First-principles data

Q: What does r2SCAN meta-GGA give for a neutral Cd vacancy (site 1 of 3) in ordered Cd0.75Zn0.25Te (Pm) (32-atom supercell)?
A: The average outward breathing displacement of the defect's nearest neighbours is -0.267 Å and the maximum host-atom displacement is 0.287 Å.

Q: What does r2SCAN meta-GGA give for neutral Cu on the P site in Cu1 O7 P2 Zn1 (C2) (33-atom supercell)?
A: The average outward breathing displacement of the defect's nearest neighbours is 0.194 Å and the maximum host-atom displacement is 0.960 Å.